β-Si3N4 (space group P63/m), N on Si's site, charge +2, Cs symmetry, local vibrational mode: the 2nd highest of 4; r²SCAN (remark: may lie within the host's longitudinal optical band); KE(defect N)/KE(mode): 0.51; squared amplitude of the normalized mass-weighted eigenvector on one N atom at a distance of 1.35 Å from the defect N: 0.08; squared amplitude of the normalized mass-weighted eigenvector on one N atom at a distance of 1.36 Å from the defect N: 0.07; squared amplitude of the normalized mass-weighted eigenvector on one N atom at a distance of 1.37 Å from the defect N: 0.07; vibration angle of the defect's N atom with respect to the c-axis: 1 degrees
monoclinic IGZO (InGaZnO4) (space group P2/m, no. 10), Si_Ga-V_Zn associate, Ga and Zn ordered in rows, charge -1, C1 symmetry, local vibrational mode: the 2nd highest of 4, mainly a stretch of O-Si; r²SCAN; fractional contribution to the kinetic energy of the mode from one oxygen atom located 1.65 Å from the defect silicon: 0.55; KE(defect Si)/KE(mode): 0.36; fractional contribution to the kinetic energy of the mode from one oxygen atom located 1.67 Å from the defect silicon: 0.03; fractional contribution to the kinetic energy of the mode from one oxygen atom located 1.62 Å from the defect silicon: 0.02
HfO2 (space group Pca21), Si on Hf's site next to Si on Hf's site, charge 0, C1 symmetry, local vibrational mode: the 2nd highest of 2 found about its light atoms, mostly of atoms other than the defect's Si and Si; r²SCAN (remark: less sure, as it changed much in a smaller cell; may lie within the host's longitudinal optical band); fractional contribution to the kinetic energy of the mode from one oxygen atom located 1.78 Å from the defect silicon: 0.36; fractional contribution to the kinetic energy of the mode from one oxygen atom located 1.86 Å from the defect silicon: 0.28; fractional contribution to the kinetic energy of the mode from one oxygen atom located 1.73 Å from the defect silicon: 0.05; fractional contribution to the kinetic energy of the mode from one oxygen atom located 1.71 Å from the defect silicon: 0.03
diamond cubic silicon, Se_Si-F_i associate, charge +1, C1 symmetry, local vibrational mode: the only one, mainly a stretch of Si-F; r²SCAN; KE(defect F)/KE(mode): 0.63; fractional contribution to the mode kinetic energy from a Si neighbour 1.62 Å away from the F of the defect: 0.37; angle between ⟨111⟩ and the displacement of the defect F atom: 8 degrees